A neutral Hf-on-Zr antisite in Hf2ZrN4 (Cmcm) (42-atom cell, from the pure elements) was studied in GGA-PBEsol, where its formation energy E_f equals 0.03 eV.
The (112̄0) surface plane of NiAgCu₂ (R3m, no. 160) (thickness t = 5.3 Å) was studied in GGA-PBEsol (remark: doubtful), where its near-E_F spin polarization equals -43.80 %.
Within LDA, the (100) surface plane of CdZn₂Te₃ (Cmc2₁, no. 36) (thickness t = 19.7 Å) is found to have an ionization energy of 5.43 eV.
A P-for-N substitution in Zr₃GaN₂ (P6₃/mmc, no. 194) (1 out of 12) was studied in HSE, where its substitution energy equals 2.25 eV.
Within HSE, a neutral O vacancy (site 4 of 4) in K2Cr2O7 (C2/c) (44-atom cell) is found to have a computed largest gap near E_F of 2.896 eV, a computed energy gap between occupied and unoccupied states of 2.896 eV, a cell spin magnetic moment of 2 Bohr magnetons and a largest local magnetic moment (spin contribution) of 1.495 Bohr magnetons.
A neutral Y vacancy in YHfPt6 (P4/mmm) (32-atom cell) was studied in GGA-PBEsol, where its density of states within about 0.4 eV of the Fermi energy equals 0.630 states/eV per atom.
A neutral missing In atom (site 2 of 5) in In₅Al₃As₈ (Cm, no. 8) (32 atoms per supercell) was studied in HSE (remark: doubtful: the moment doesn't fit the electron count, so bands are partly filled on this k-mesh), where its computed largest gap near E_F equals 0.467 eV, its computed energy gap between occupied and unoccupied states equals 0.000 eV, its cell spin magnetic moment equals 1.5 Bohr magnetons and its largest local magnetic moment (spin contribution) equals 0.313 Bohr magnetons.
Within HSE, a neutral missing Te atom (site 1 of 4) in MgCd₇Se₃Te₅ (Cm, no. 8) (32 atoms per supercell) is found to have a computed largest gap near E_F of 1.740 eV and a computed energy gap between occupied and unoccupied states of 1.740 eV.